First-principles data

Mn_Ni substitutional defect at the (011) twin boundary of MnP-type NiSi, segregant areal density 3.01 nm^-2 by LDA (remark: the functionals differ on the solute's moment) => Mn solute magnetic moment 0.00 μB
manganese at a Σ3 (112)[1-10] symmetrical tilt grain boundary in face-centered cubic rhodium, on Rh sites, solute coverage 2.83 atoms/nm² by LDA (remark: the solute's site lies off the boundary plane) => Mn solute magnetic moment 2.77 μB